atomic H adsorbed on α-cristobalite SiO2(101) with 2.4 OSiMe3 and 2.4 OH per nm², 0.61 adsorbates per nm²; rev-vdW-DF2//r2SCAN+rVV10 (remark: not checked against measurements; one of several forms of this termination; at best metastable, as a reacted form is lower in r2SCAN+rVV10); adsorption energy (negative if bound): -0.12 eV; adsorption energy (against half a free H2 molecule): 2.31 eV
HexSH adsorbed on 4H-SiC(0001), with one OH on each top Si atom, intact molecule, surface coverage 0.56 nm^-2; r2SCAN+rVV10 (remark: not checked against measurements; an idealized termination); adsorption energy (negative if bound): -0.62 eV
Hf(MeCp)2Me(OMe) adsorbed on amorphous HfO2 with 6.7 OH per nm², intact molecule, surface coverage 0.42 nm^-2; rev-vdW-DF2//r2SCAN+rVV10 (remark: not checked against measurements; one small patch, and a learned potential made the glass); adsorption energy (negative if bound): -1.23 eV
β-Si3N4(0001) surface bearing 6.0 NH2 and 6.0 NH per nm², with adsorbed Mo(CO)6, intact molecule, surface coverage 0.67 nm^-2; RPA@PBEsol//r2SCAN+rVV10 (remark: not checked against measurements); adsorption energy (negative if bound): -0.33 eV
BH2Cl adsorbed on the Mo(321) surface; RPBE//rev-vdW-DF2 (remark: the same calculation in rev-vdW-DF2 missed its lab check; some starts fell apart, so it may be short-lived); adsorption energy (negative if bound): -2.00 eV; formation energy (against BH3(g), HCl(g) and H2(g)): -2.88 eV
AlCl3(ads) on clean Ru(10-10), intact molecule, surface coverage 1.09 nm^-2; rev-vdW-DF2 (remark: the same calculation in r2SCAN+rVV10 missed its lab check; counts from the monomer, though the vapour can be largely dimers); adsorption energy (negative if bound): -3.24 eV
Zr(OMe)4 adsorbed on hydroxylated α-Al2O3(0001), with 15.3 bridging OH per nm², intact molecule, surface coverage 0.73 nm^-2; HSE06-D3//r2SCAN+rVV10 (remark: not checked against measurements; counts from the monomer, though the vapour can be largely dimers); adsorption energy (negative if bound): -1.94 eV
CH3NCO adsorbed on the Cu(111) surface; r2SCAN+rVV10//rev-vdW-DF2 (remark: the same calculation in rev-vdW-DF2 missed its lab check); adsorption energy (negative if bound): -0.70 eV; formation energy (against CH4(g), NH3(g), H2O(g) and H2(g)): 3.51 eV
IrCl3 adsorbed on the Ir(111) surface; RPBE//rev-vdW-DF2 (remark: the same calculation in rev-vdW-DF2 missed its lab check); adsorption energy (negative if bound): -3.06 eV; formation energy (against Ir(s), HCl(g) and H2(g)): -0.22 eV
N2H4 adsorbed on bare anatase TiO2(101), coverage 0.86 per nm², intact; RPBE-D3//r2SCAN+rVV10; adsorption energy (negative if bound): -1.28 eV
ZnCl2 adsorbed on Rh(111) precovered with 11.9 Zn per nm², 1.01 nm² cell; rev-vdW-DF2 (remark: this method missed its lab check on clean surfaces; the surface itself rearranges; an adsorbed state may be short-lived); adsorption energy (negative if bound): -2.89 eV
MeNH2 adsorbed on hydroxylated monoclinic ZrO2(-111), with 4.5 bridging OH per nm², coverage 0.75 per nm², intact; ωB97M-V//r2SCAN+rVV10 (remark: not checked against measurements; a bond of the surface opens); adsorption energy (negative if bound): -1.34 eV